DFT results

rock salt lead telluride (Fm-3m, #225), ε_biax = -1% in the (001) plane | PBE | E(ε) − E(0) 2.576 meV per atom | average in-plane stress (tensile positive) -1.164 GPa
GeSi3O8 (Immm, #71), ε_biax = -0.75% in the (001) plane | PBEsol | E(ε) − E(0) 2.587 meV per atom | average in-plane stress (tensile positive) -6.204 GPa
Ag7CuNi4Sn4 (Pm), -2% biaxial strain in the (010) plane | MACE-MPA-0 (machine-learned potential) | E(ε) − E(0) 4.222 meV per atom | average in-plane stress (tensile positive) -2.133 GPa
nickel oxide (NiO), free-standing 2D crystal, in-plane strain: -1%, biaxial | PET-OMat-S (machine-learned potential) | E(ε) − E(0) 3.471 meV per atom | avg. in-plane σ_2D (tension > 0) -1.483 N/m